{"compound": "Ta5W4Zn", "system": "(101) film, about 13 Å thick ({510} on the underlying cubic axes), with Hf for the outermost Ta", "method": "vdW-DF3-opt2", "electron work function [eV]": 4.07}
{"compound": "Ga3AlPSb3", "system": "(11-20) film, about 8 Å thick (on the ordered crystal's own axes)", "method": "HISS", "remark": "doubtful: this k-mesh is coarse for a metal", "ionization potential [eV]": 5.40}
{"compound": "YbBi2O4Cl", "space_group": "P4/mmm", "system": "neutral missing O atom, 32 atoms per supercell, pure elements as reference", "method": "GGA-PBEsol", "formation enthalpy [eV]": -0.20}
{"compound": "InGa2Sb3(110)", "space_group": "Cmc21", "system": "8.6 Å thick layer", "method": "LDA", "electron affinity χ [eV]": 3.91}
{"compound": "ordered Mg0.75Zn0.25O", "space_group": "C2/m", "system": "Mg-site In (site 3 of 3), on 1 of 12 sublattice sites", "method": "HSE", "calculated largest energy gap near the Fermi level [eV]": 3.419, "calculated highest occupied to lowest unoccupied eigenvalue gap [eV]": 0.000}
{"compound": "FeCoPt2", "space_group": "Cm", "system": "(010) surface, 5.4 Å film", "method": "HSE", "magnetization M [μ_B/atom]": 1.60}
{"compound": "Nb6PtGa", "space_group": "I4/mmm", "system": "(100) surface, 4.8 Å film", "method": "HSE", "remark": "doubtful: it includes the strain energy of another functional's geometry", "surface formation energy [J/m²]": 2.13}
{"compound": "Pb8Se3Te2S3", "space_group": "P2/m", "method": "LAK", "volume per atom [Å³/atom]": 32.0}